pristine (-111) facet of m-HfO2, O atom (in C4H9O; bonded to C, and to Hf of the surface) of reacted tBuOH (split into C4H9O (on Hf) and H (on O)), coverage 0.76 × 10¹⁴ cm⁻²; r2SCAN ΔSCF on r2SCAN+rVV10 geometries (remark: its lab check passed, but had no case like this; other products may be lower); binding energy E_b of the oxygen 1s level with respect to the vacuum level of the surface without adsorbates (calibrated to one measured line): 535.59 eV; ΔE_B(O 1s) relative to the substrate line: 0.11 eV; initial-state O 1s chemical shift referenced to the substrate signal: -0.45 eV; final-state relaxation term in BE(O 1s) − BE(substrate O 1s): 0.56 eV
N on O's site near the interface of amorphous HfO2 on amorphous InGaZn4O7, 4.0 Å into the amorphous InGaZn4O7 from interface 2, at a site bonded to 1 Ga + 2 Zn; HISS (remark: one site in one model; not converged with the cell's size; the same calculation in HSE06 missed its lab check); effective correlation energy U_eff at charge state +2: 1.56 eV; effective correlation energy U_eff at charge state +1: -0.62 eV; effective correlation energy U_eff at charge state 0: 0.50 eV
an O vacancy with added 2 H near the interface of monoclinic HfO2(001) on amorphous SiO2, 0.2 Å into the monoclinic HfO2 from interface 1; DFT-r2SCAN (remark: one site in one model; the passivant doesn't stay bonded at the defect; the defect moves or rebonds away from this site; a nearby site is lower; a lower state of another sort isn't counted; includes a wider rearrangement of the stack; the same calculation in HSE06 missed its lab check); (+4/+2) charge transition level above the VBM of monoclinic HfO2: 2.50 eV
thermal ALD of TiSi2 on Si-terminated C49-TiSi2(021) (axes a < c < b) from Ti(N(CH3)2)2Cl2, then SiH2I2, doses: 10 Pa for 2 s then 100 Pa for 10 s, with 5 s purges; a mean-field microkinetic model on rev-vdW-DF2 (worse than guessing on published processes) (remark: this model missed its lab check; growth from the precursor alone may be false; the model has no sink for the precursor's carbon, so any that stays limits growth; some by-products' volatility is assumed; no growth of TiSi2, with solid TiN favoured; that may be false, as this functional puts deposition too far uphill); net GPC (Si, 100 °C): 0.00 atoms/nm²; net GPC (Ti, 100 °C): 0.00 atoms/nm²
rutile GeO2 (P42/mnm), Cu on Ge's site, charge -2, spin 1/2, about C2h symmetry, nucleus: Ge with 6 O at 1.79 to 1.93 Å, 3.44 Å from the atom with the most spin, mean of 4 alike; DFT-HSE06 (remark: the isotropic part lacks core polarization); ⁷³Ge principal hyperfine coupling constant of smallest magnitude: 0.81 MHz; ⁷³Ge hyperfine principal value A_2 (ordered by magnitude): 0.98 MHz; principal ⁷³Ge HFCC of greatest magnitude: 0.99 MHz
baddeleyite (zirconium(IV) oxide), nearest-neighbor Ge_Zr–Ti_Zr pair, charge -2, atom: O with 1 Ti at 1.85 Å, 1 Ge at 2.02 Å and 1 Zr at 2.18 Å, 1.9 Å from the defect; HSE06 ΔSCF on r2SCAN geometries (remark: such values missed their lab check); O 1s BE shift referenced to the same crystallographic site in the pristine host: -0.37 eV; O 1s XPS chemical shift vs. the mean of all oxygen sites in the defect-free crystal: -0.62 eV
hydroxylated (0001) surface of hexagonal La2O3 with 10.0 OH groups per nm², C atom (in C6H18N3Ti; bonded to 3 H and N; one of 6 alike) of the adsorbed product of the step O-H* + Ti(NMe2)4 → O-Ti(NMe2)3* + HNMe2, coverage 0.83 × 10¹⁴ cm⁻²; r2SCAN on r2SCAN+rVV10 geometries (remark: one of several forms of this termination; the surface is metastable, as it has a lower form; the product may have lower forms; a little less sure, as it converged slowly); Q_Bader of C (final state, incl. core-hole charge): -0.75 e; extra electrons in the adsorbate's Bader volumes with the core hole relative to the ground state (overestimate of charge transfer): 0.14
the aqueous cleavage of the Si-N bond of Si(SiH3)2(NH2)-NHSiH3 (a cluster model of silicon-rich nitride) by water (helped by H3PO4), 3 further explicit waters, etchant at 1 mol/L, associative path; ωB97M-V/C-PCM//B3LYP-D4 (remark: this method missed its lab check; the change with temperature is unreliable; probably overstates the barrier, as another protonated group would leave first; ωB97M-V's Si-N barriers are far below those from measured etch rates); log10 of the Eyring rate constant per bond (s⁻¹) at 80 °C and 1 M etchant: 6.8; log10 of the Eyring rate constant per bond (s⁻¹) at 160 °C and 1 M etchant: 6.2
SiHCl3 adsorbed on Si-terminated CoSi2(111) precovered with 3.4 acac per nm², 1.49 nm² cell, acac: acetylacetonate; rev-vdW-DF2 (remark: this method missed its lab check on clean surfaces; the layer rearranges into a lower form than its reference; the layer has a lower arrangement that the search missed); adsorption energy ΔE_ads (exothermic negative): -0.32 eV
aluminium nitride (AlN), nearest-neighbor Li_Al–Si_Al pair, charge -1, atom: Li with 4 N at 2.00 to 2.10 Å, part of the defect; HSE06 ΔSCF on r2SCAN geometries (remark: such values missed their lab check, which had only other elements); Li 1s XPS chemical shift vs. Li on the Al site (q = -2): 0.63 eV
orthorhombic diantimony trisulfide, Nb_Sb, at the 4c position, 5 × S at ⟨d⟩ = 2.70 Å, under the growth limit most favourable to the dopant (Δμ_Nb = -2.69 eV, Δμ_Sb = 0 eV, zero = pure element); r2SCAN+rVV10 with HSE06 band edges (remark: not checked against measurements); E_form at the VBM (q = -4): 7.69 eV; midgap formation energy: 1.08 eV
short-circuited Nb(111)/wurtzite Al0.67Sc0.33N(0001)/Nb(111) capacitor, 8 cation planes thick, ordered alloy with zigzag chains of the rarer cation, bcc Nb strained to fit the film, abrupt single-domain model, planes counted from the interface that the polarization points away from; r2SCAN+rVV10 (remark: not checked against measurements; the electrode is strained by up to 5.3%); cation ⟨q_Bader⟩ in cation layer 1: 2.18 e; cation ⟨q_Bader⟩ in cation layer 2: 2.23 e; cation ⟨q_Bader⟩ in cation layer 3: 2.23 e; cation ⟨q_Bader⟩ in cation layer 4: 2.23 e; cation ⟨q_Bader⟩ in cation layer 5: 2.23 e; cation ⟨q_Bader⟩ in cation layer 6: 2.23 e
TaF on Al-terminated Al3Ta(110) with 8.6 F atoms per nm² preadsorbed, surface cell area 1.4 nm²; rev-vdW-DF2 (remark: the surface itself rearranges; the layer rearranges into a higher form than its reference, and a lower one may exist); Bader charge on the adsorbate (net): -0.61 e; ΔWF on adsorption: -0.27 eV; highest harmonic vibrational frequency of the adsorbate: 630 1/cm
α-cristobalite SiO2(101) slab with 4.9 single Si–OH groups per square nanometer of surface, reaction O-Al(NMe2)2* + NH3 → O-Al(NH2)(NMe2)* + HNMe2 (co-reactant's ligand exchange; following O-H* + Al(NMe2)3 → O-Al(NMe2)2* + HNMe2; the grafted Al is bonded to one O and one OH of the surface), 1.63 nm² supercell; HSE06-D3(BJ)//r2SCAN+rVV10 with a CCSD(T) cluster correction (remark: r2SCAN+rVV10 missed its lab check on barriers; a higher saddle may lie on the way; the saddle covers only a later part of the step); ΔE‡ relative to the adsorbed reactants: 0.10 eV; transition state energy E_TS referenced to the non-interacting reactants: -0.82 eV
O-covered Rh(100) surface, 5.2 O atoms per nm²; rev-vdW-DF2 (remark: this method missed its lab check on pure metals); E_ads per O atom vs. gas-phase H2O − H2, negative when exothermic: 0.33 eV
gaseous TiF2I2; ωB97X-D3(BJ); electric dipole moment: 0.73 D
Ga2O3 in non-crystalline form, one Ar atom, at one cell's bottleneck, in a ring of 5 Ga and 5 O atoms, centred 1.69 Å from the nearest atom of the undisturbed glass, closest contact Ar to O 2.38 Å; r2SCAN+rVV10 (remark: not checked against measurements; a learned potential made the glass; bonds of the glass change); activation energy for permeation, from the gas phase to the top of the easiest path through the glass: 3.99 eV; overall diffusion barrier along the optimal minimum-energy path (MEP) through the glass, referenced to the lowest-energy site: 3.22 eV; zero-point energy (ZPE) correction to the energy barrier for permeation: 0.04 eV
substitutional Mn on Al sites at the RuAl(110)/O-terminated α-quartz SiO2(0001) coincidence interface, substitutional on Al (0.6 Å from the interface plane, one solute per 1.26 nm²), 10:6 commensurate cells, misorientation 0°, SiO2 strains 1.1% and -1%; DFT-r2SCAN (remark: not checked against measurements; an idealized interface, with no sites tried inside the SiO2; the partner has distorted; the host has moments that may be an artifact; the interface was relaxed in a higher electronic state); segregation energy from substitutional solution in the RuAl bulk (negative when the solute is bound): -0.20 eV
a-In-Ga-O (cation ratio In:Ga = 2:1), O atom (bonded to 2 In and 1 Ga; 2.53 Å from the defect) at an O vacancy with one H 2.6 Å away (charge -1; as H on metal; the missing O was bonded to 3 In and 1 Ga; the metals nearest to the vacant site are In at 1.7 Å, Ga at 2.2 Å, In at 2.2 Å, Ga at 2.5 Å and Ga at 3.5 Å); HSE06 on r2SCAN geometries (remark: such values missed their lab check; a learned potential made the glass; metals trap two of the electrons, and in HSE06 such forms are almost never as stable as charge +1); ¹⁷O quadrupole coupling C_Q (eQV_zz/h): 5.91 MHz
decomposition of CH3CH2OH* to CH3CHOH* + H* over Ru(0001) in the presence of coadsorbed cyclopentadienyl (Cp) at 1.9 nm⁻², surface cell area 1.59 nm²; optB88-vdW//rev-vdW-DF2 (remark: the same calculation in rev-vdW-DF2 missed its lab check on clean surfaces' barriers); activation energy (E_a) relative to the adsorbed reactant state: 0.83 eV; reverse activation barrier from the separately adsorbed products: 0.86 eV
2-atom Zn cluster on the Ir(111) surface, lowest-energy structure found, unreacted with the surface; RPBE (remark: the same calculation in r2SCAN+rVV10 missed its lab check); average adatom–adatom binding energy per atom of the cluster, isolated-adatom reference (positive = attractive): -0.01 eV; dissociation energy for loss of one atom as an isolated adatom: -0.01 eV; E_f/atom, referenced to the bulk metal: -0.43 eV; E_bind per atom, free-atom reference (positive = stable): 1.17 eV
normal Si-N bond near the interface of a nitrided SiO2 layer on the polar faces of 4H-SiC, 1.6 Å into the amorphous SiO2 from interface 1, the Si face, (0001), of 4H-SiC against nitrided SiO2, total charge 0, reaction: Si-N + HF → Si-F + H-N; HISS (remark: one path at one site in one model; may include a change elsewhere in the stack; not checked against measurements); energy change from the isolated neutral site and gaseous HF to the initial state: -0.24 eV; energy of the transition state with respect to the neutral site plus free HF: 1.09 eV; energy change from the isolated neutral site and gaseous HF to the final state: -0.39 eV
zinc blende GeSi, Mn_i, an ordered alloy, charge 0, spin 3/2, about C3v symmetry, nucleus: Si with 4 Ge at 2.40 Å, 9.91 Å from the atom with the most spin, mean of 3 alike; DD-PBE0 on HSE06 geometries (remark: the ground state is unsure; the isotropic part lacks core polarization); A_iso(²⁹Si): 2.77 MHz; anisotropic ²⁹Si hyperfine constant b (A∥ = a + 2b): 0.10 MHz
gaseous SeH(hmds), name: (bis(trimethylsilyl)amido)hydridoselenium; ωB97X-D3(BJ); Se partial atomic charge (Hirshfeld): 0.10 e; Hirshfeld partial charge on the terminal hydrogen bound to the central selenium: 0.04 e; Hirshfeld charge on the hexamethyldisilazide ligand: -0.14 e